Calculated properties

| crystal | case | method | remark | result |
|---|---|---|---|---|
| gas-phase abstraction Cu(Me-amd) + H → Cu(CH3NC(CH3)NCH2) + H2 | Me-amd: N,N'-dimethylacetamidinate | ωB97X-D3(BJ) | - | internuclear separation of the reacting C–H bond in the first reactant 1.10 angstrom; Mayer bond index for the C-H bond that reacts in the first reactant 0.97; Hirshfeld partial charge on the Cu atom of the first reactant 0.38 e; q_Hirshfeld(C) at the reaction site in the first reactant -0.08 e |
| reaction Mo((CH3)3CN)2(N(CH3)2)2(g) + 12 O2(g) → Mo(s) + 12 CO2(g) + 15 H2(g) + 2 N2(g) | - | rev-vdW-DF2 | this method missed its lab check, putting depositions too far uphill | electronic energy change of the reaction, ΔE -41.56 eV; Gibbs free energy change at 200 °C for gaseous reactants and products each at 1 bar -53.37 eV; Gibbs free energy change at 300 °C for gaseous reactants and products each at 1 bar -55.27 eV; Gibbs free energy change at 400 °C for gaseous reactants and products each at 1 bar -57.21 eV |
| nitrided SiO2 on the polar faces of 4H-SiC | C atom (bonded to 4 Si at 1.89 to 1.90 Å; 3.2 Å from the defect's centre; 3.2 Å into the 4H-SiC from the interface at the C face (000-1) of 4H-SiC) at interstitial H (charge +1; 2.3 Å into the 4H-SiC from the interface at the C face (000-1) of 4H-SiC) in a stack | PBEsol ΔSCF on HSE06 geometries | atoms' shifts narrowly missed their lab check; one small model of the interface | change in the same atom's C 1s binding energy on introducing the defect 0.24 eV; initial-state contribution to the C 1s core-level shift relative to the same atom without the defect 0.27 eV; ΔEB^final(C 1s), screening term only, vs. the same atom without the defect -0.03 eV |
| free-standing (011) slab of polar orthorhombic (Pca21) ZrO2 with 8 cation layers | polar axis [001], F-substituted surfaces, 2 O per 38 Å² on each face exchanged for 2 F apiece | r2SCAN+rVV10 | not checked against measurements; includes the effect of the field from its faces' net charge; the bare film is only metastable; it may have no barrier to the lower form; only metastable | reaction energy ΔEr of the pristine film with HF, releasing H2O, per O replaced by 2 F (negative if favourable) -2.490 eV |